{"formula": "tetragonal InBiO2", "sg": "P4mm, No. 99", "xc": "MACE-MPA-0 (machine-learned potential)", "lowest ω_opt(Γ) (< 0 if imaginary) [cm⁻¹]": 72.19}
{"formula": "NiCu2", "sg": "Fm-3m", "xc": "DFT (PBEsol)", "lowest ω_opt(Γ) (< 0 if imaginary) [cm⁻¹]": 187.8}
{"formula": "NbZrGeO6", "sg": "P3m1", "xc": "MACE-MPA-0 (machine-learned potential)", "lowest ω_opt(Γ) (< 0 if imaginary) [cm⁻¹]": -25.06}
{"formula": "orthorhombic W2MoCrC4", "sg": "Pmm2, No. 25", "xc": "MACE-MPA-0 (machine-learned potential)", "lowest ω_opt(Γ) (< 0 if imaginary) [cm⁻¹]": 137.5}
{"formula": "Cd3HgS4", "sg": "P3m1", "xc": "PET-OMAD-S (machine-learned potential)", "lowest ω_opt(Γ) (< 0 if imaginary) [cm⁻¹]": 24.41}
{"formula": "Li2MnCoP2", "sg": "P-4m2", "xc": "DFT (PBEsol)", "lowest ω_opt(Γ) (< 0 if imaginary) [cm⁻¹]": 232.6}
{"formula": "trigonal HgZnS2", "sg": "P3m1, No. 156", "case": "-2.4% biaxial strain in the (0001) plane", "xc": "Stillinger-Weber (force field)", "lowest ω_opt(Γ) (< 0 if imaginary) [cm⁻¹]": 70.16}
{"formula": "Al5GaP6", "sg": "P31m", "case": "+0.8% biaxial strain in the (0001) plane", "xc": "r²SCAN+D3(BJ)-ATM", "lowest ω_opt(Γ) (< 0 if imaginary) [cm⁻¹]": 103.3}
{"formula": "orthorhombic PbSnAsF", "sg": "Amm2, No. 38", "xc": "DFT-LDA", "remark": "doubtful", "lowest ω_opt(Γ) (< 0 if imaginary) [cm⁻¹]": -126.9}
{"formula": "cubic K2TaSbO6", "sg": "Fm-3m, No. 225", "xc": "DFT (PBE)", "lowest ω_opt(Γ) (< 0 if imaginary) [cm⁻¹]": 144.3}
{"formula": "SrPbZr2O6", "sg": "I-42m", "case": "+1.5% biaxial strain in the (001) plane", "xc": "DFT (PBEsol)", "lowest ω_opt(Γ) (< 0 if imaginary) [cm⁻¹]": -105.9}
{"formula": "trigonal CTi3O8", "sg": "P3m1, No. 156", "xc": "GFN1-xTB (tight binding)", "lowest ω_opt(Γ) (< 0 if imaginary) [cm⁻¹]": -137.2}